zinc-blende GaAs (space group F-43m), Mn substituting for Ga (MnGa), charge -1, spin 5/2, about Td symmetry, nucleus: Mn with 4 As at 2.51 Å, part of the defect and with the most spin
functional: r²SCAN on HSE06 geometries
site spin magnetisation (Voronoi-cell integration): 4.577 electrons

monoclinic ZrO2 (space group P21/c), F on O's site next to Nb on Zr's site, charge +1, spin 1/2, on the O site with 3 Zr at a mean 2.09 Å, about C1 symmetry, nucleus: Nb with 6 O at 1.99 to 2.22 Å and 1 F at 2.23 Å, part of the defect and with the most spin
functional: DFT-HSE06
site spin magnetisation (Voronoi-cell integration): 0.786 electrons
l = 0 projected spin population in the atom's PAW sphere: 0.005 electrons
PAW-sphere p spin population of the atom: 0.007 electrons
d-projected spin magnetization within the atom's PAW sphere: 0.768 electrons

baddeleyite-type HfO2, S–Nb complex (SO–NbHf), charge 0, spin 1/2, on the O site with 3 Hf at a mean 2.08 Å, about C1 symmetry, nucleus: S with 1 Nb at 2.31 Å and 2 Hf at 2.38 to 2.53 Å, part of the defect, 2.31 Å from the atom with the most spin
functional: DD-PBE0 on HSE06 geometries
site spin magnetisation (Voronoi-cell integration): 0.027 electrons

beta-Ga2O3 (space group C2/m), Pt substituting for Ga (PtGa), charge 0, spin 1/2, on the Ga site with 6 O at a mean 2.00 Å, about C1 symmetry, nucleus: Ga with 6 O at 1.94 to 2.06 Å, 3.1 Å from the atom with the most spin
functional: DFT-HSE06
site spin magnetisation (Voronoi-cell integration): -0.001 electrons
l = 0 projected spin population in the atom's PAW sphere: -0.001 electrons

α-quartz SiO2 (space group P3221), Ir substituting for Si (IrSi), charge -2, spin 1/2, about C1 symmetry, nucleus: Ir with 4 O at 1.98 to 2.05 Å, part of the defect and with the most spin
functional: PBEsol on HSE06 geometries
site spin magnetisation (Voronoi-cell integration): 0.741 electrons

cubic Y2O3, Zr–Ca complex (ZrY–CaY), charge -1, spin 1/2, on the Y site with 6 O at a mean 2.28 Å and the Y site with 6 O at a mean 2.28 Å, about C1 symmetry, nucleus: Y with 6 O at 2.27 to 2.33 Å, 3.82 Å from the atom with the most spin
functional: DD-PBE0 on HSE06 geometries
site spin magnetisation (Voronoi-cell integration): 0.100 electrons

HfSiO4 (space group I41/amd), N on O's site next to P on Si's site, charge -1, spin 1/2, about C1 symmetry, nucleus: O with 1 Si at 1.61 Å and 2 Hf at 2.18 to 2.19 Å, 2.19 Å from the atom with the most spin, the lower in isotropic coupling's size of 2 such
functional: r²SCAN on HSE06 geometries
remark: this charge is never the stable one
site spin magnetisation (Voronoi-cell integration): 0.036 electrons

hexagonal La2O3 (space group P-3m1), vacancy–Si complex (VLa–SiLa), charge -1, spin 1/2, about C1 symmetry, nucleus: La with 7 O at 2.36 to 2.88 Å, 4.56 Å from the atom with the most spin
functional: r²SCAN on HSE06 geometries
remark: this charge is never the stable one
site spin magnetisation (Voronoi-cell integration): 0.005 electrons

diamond-cubic Ge (space group Fd-3m), S–In complex (SGe–InGe), at the measured lattice, charge 0, spin 1/2, about C3v symmetry, nucleus: Ge with 4 Ge at 2.45 to 2.46 Å, 2.45 Å from the atom with the most spin, mean of 6 alike
functional: DFT-HSE06
remark: the cell is far too small for this state; sensitive to the k-mesh
site spin magnetisation (Voronoi-cell integration): 0.016 electrons
l = 0 projected spin population in the atom's PAW sphere: 0.002 electrons
PAW-sphere p spin population of the atom: 0.002 electrons
d-projected spin magnetization within the atom's PAW sphere: 0.002 electrons

diamond cubic Si (space group Fd-3m), Se–Au complex (SeSi–AuSi), charge +2, spin 1/2, about Cs symmetry, nucleus: Si with 4 Si at 2.34 to 2.37 Å, 6.08 Å from the atom with the most spin, mean of 2 alike
functional: DD-PBE0 on HSE06 geometries
site spin magnetisation (Voronoi-cell integration): 0.034 electrons

wurtzite ZnO (space group P63mc), Ag on Zn's site next to a vacancy of O, charge 0, spin 1/2, about Cs symmetry, nucleus: Ag with 3 O at 2.33 to 2.34 Å, part of the defect and with the most spin
functional: DD-PBE0 on HSE06 geometries
remark: this charge is never the stable one
site spin magnetisation (Voronoi-cell integration): 0.190 electrons

zinc-blende GaP (space group F-43m), H–N complex (H_i–N_P), charge 0, spin 1/2, about C3v symmetry, nucleus: P with 4 Ga at 2.35 to 2.36 Å, 5.81 Å from the atom with the most spin, mean of 3 alike
functional: PBEsol on HSE06 geometries
site spin magnetisation (Voronoi-cell integration): 0.020 electrons

zinc-blende SiGe (space group F-43m), Hg on Si's site, an ordered alloy, charge -1, spin 1/2, about Cs symmetry, nucleus: Hg with 4 Ge at 2.50 to 2.63 Å, part of the defect, 2.63 Å from the atom with the most spin
functional: r²SCAN on HSE06 geometries
remark: sensitive to the k-mesh
site spin magnetisation (Voronoi-cell integration): 0.109 electrons

corundum (Al2O3), interstitial Rh atom (Rh_i), charge 0, spin 1/2, about C1 symmetry, nucleus: Rh with 5 O at 2.03 to 2.41 Å and 1 Al at 2.16 Å, part of the defect and with the most spin
functional: DFT-HSE06
site spin magnetisation (Voronoi-cell integration): 0.810 electrons
l = 0 projected spin population in the atom's PAW sphere: -0.003 electrons
PAW-sphere p spin population of the atom: 0.004 electrons
d-projected spin magnetization within the atom's PAW sphere: 0.798 electrons

wurtzite GaN (space group P63mc), Mn on Ga's site next to Sc on Ga's site, charge 0, spin 2, about Cs symmetry, nucleus: Mn with 4 N at 1.92 to 2.04 Å, part of the defect and with the most spin
functional: r²SCAN on HSE06 geometries
site spin magnetisation (Voronoi-cell integration): 3.688 electrons

bixbyite In2O3 (space group Ia-3), Mo–Ga complex (MoIn–GaIn), charge +1, spin 1, on the In site with 6 O at a mean 2.18 Å and the In site with 6 O at a mean 2.19 Å, about C1 symmetry, nucleus: Mo with 6 O at 2.00 to 2.17 Å, part of the defect and with the most spin
functional: DD-PBE0 on HSE06 geometries
site spin magnetisation (Voronoi-cell integration): 1.622 electrons

rutile SnO2 (space group P42/mnm), Re on Sn's site, charge +2, spin 1/2, about D2h symmetry, nucleus: Sn with 6 O at 2.04 to 2.17 Å, 3.76 Å from the atom with the most spin, mean of 4 alike
functional: DFT-HSE06
site spin magnetisation (Voronoi-cell integration): 0.003 electrons
l = 0 projected spin population in the atom's PAW sphere: 0.002 electrons
PAW-sphere p spin population of the atom: 0.002 electrons
d-projected spin magnetization within the atom's PAW sphere: 0.001 electrons

4H-SiC, Ti–Si complex (TiSi–SiC), 4H polytype, charge +3, spin 1/2, on the quasi-cubic site of C and the quasi-cubic site of Si, about Cs symmetry, nucleus: Si with 3 C at 1.78 to 1.88 Å and 1 Ti at 2.25 Å, 2.25 Å from the atom with the most spin
functional: DFT-HSE06
remark: the ground state is unsure
site spin magnetisation (Voronoi-cell integration): -0.018 electrons
l = 0 projected spin population in the atom's PAW sphere: -0.002 electrons
PAW-sphere p spin population of the atom: -0.011 electrons

InGaZnO4 (space group P2/m), W on Ga's site, Ga and Zn ordered in rows, charge +1, spin 1, about Cs symmetry, nucleus: W with 5 O at 1.88 to 2.14 Å, part of the defect and with the most spin
functional: PBEsol on HSE06 geometries
site spin magnetisation (Voronoi-cell integration): 1.101 electrons

beta-Si3N4, Hf–Al complex (HfSi–AlSi), charge 0, spin 1/2, about Cs symmetry, nucleus: Si with 4 N at 1.69 to 1.76 Å, 3.63 Å from the atom with the most spin, mean of 2 alike
functional: DD-PBE0 on HSE06 geometries
site spin magnetisation (Voronoi-cell integration): 0.000 electrons

Si2N2O (space group Cmc21), vanadium substituting for Si, charge -1, spin 1, about C1 symmetry, nucleus: V with 1 O at 1.81 Å and 3 N at 1.92 to 1.95 Å, part of the defect and with the most spin
functional: PBEsol on HSE06 geometries
site spin magnetisation (Voronoi-cell integration): 1.753 electrons

BN (space group F-43m), Mn substituting for B (MnB), charge +1, spin 1/2, about D2d symmetry, nucleus: Mn with 4 N at 1.75 Å, part of the defect and with the most spin
functional: DFT-HSE06
site spin magnetisation (Voronoi-cell integration): 1.042 electrons
l = 0 projected spin population in the atom's PAW sphere: 0.010 electrons
PAW-sphere p spin population of the atom: -0.007 electrons
d-projected spin magnetization within the atom's PAW sphere: 1.041 electrons